{"formula": "ScGaBr6", "sg": "P312", "xc": "the Bethe-Salpeter equation (on r²SCAN's bands)", "Bethe-Salpeter binding energy Eb of the first singlet exciton [eV]": 0.765, "first bright exciton energy above S1 [meV]": 4, "total oscillator strength of the first bright excitonic transition [per nm³]": 0.31, "ΔEST [meV]": 139.2}
{"formula": "Rb₂SeCl₆", "sg": "Fm-3m", "xc": "the Bethe-Salpeter equation (on r²SCAN's bands)", "Bethe-Salpeter binding energy Eb of the first singlet exciton [eV]": 0.831, "first bright exciton energy above S1 [meV]": 100, "total oscillator strength of the first bright excitonic transition [per nm³]": 1.95, "lowest bright exciton oscillator strength for optimally polarised light [per nm³]": 2.0, "ΔEST [meV]": 995.6}